| formula | case | theory | remark | quadrupole coupling C_Q of ¹⁷O [MHz] |
|---|---|---|---|---|
| reduced-density amorphous InGaZnO<sub>4</sub> (ρ = 5.24 g cm⁻³) | O atom (bonded to 1 In and 2 Ga at 1.85 to 2.30 Å), quenched structure 8, no defects | LAK on r²SCAN geometries | such values missed their lab check; a learned potential made the glass | 5.06 |